HSE06+D3(BJ) run on Ga2Se2S3 (space group C2/m) (remark: doubtful: the cell and its end members may not have kept one structure) finished: formation energy referenced to the C2/m phases of Ga2Se5 and Ga2S5 = -0.246 meV/atom